Calculated properties

potassium carbide (I4_1/acd) was studied in HSE06, where its formation energy equals 0.25 eV/atom.

Within HSE06, MoRuGe4 (Cm) is found to have a formation energy of -0.16 eV/atom.

La2BeO4 (P2_1/c) was studied in r2SCAN, where its formation energy equals -3.46 eV/atom.

sodium antimonite (C2/c) was studied in r2SCAN, where its formation energy equals -1.62 eV/atom.

brannerite-type zinc metavanadate was studied in r2SCAN, where its formation energy equals -2.33 eV/atom.

Na3WSb3Te2O18 (P3) was studied in r²SCAN+rVV10, where its formation energy equals -1.66 eV/atom.

Zr2Al4C5 (R-3m) was studied in r²SCAN+D4, where its formation energy equals -0.52 eV/atom.

Within r2SCAN, Mg3TiWN5 (Cm) is found to have a formation energy of -1.15 eV/atom.

Within optB86b-vdW, β-diindium triselenide is found to have a formation energy of -0.49 eV/atom. In experiments on In2Se3 (phase not stated), the formation enthalpy is -345.6 kJ/mol (298 K).

NaY2Mg2AsS4 (C2/m) was studied in r2SCAN, where its formation energy equals -1.81 eV/atom.

Within r²SCAN+rVV10, Sr3Ca6Sn2GeS12 (P3m1) is found to have a formation energy of -1.96 eV/atom.

Within r²SCAN+rVV10, Cs4CdZnSn2 (P4_2/m) is found to have a formation energy of -0.24 eV/atom.

BeGaBO4 (I-4) was studied in HSE06, where its formation energy equals -2.41 eV/atom.

LiBe2AlS4 (Pna2_1) was studied in r2SCAN, where its formation energy equals -1.31 eV/atom.

TiZnGe (P4/nmm) was studied in r2SCAN, where its formation energy equals -0.37 eV/atom.

Within r2SCAN, Be3SiAs2Se2 (Pmc2_1) is found to have a formation energy of -0.60 eV/atom.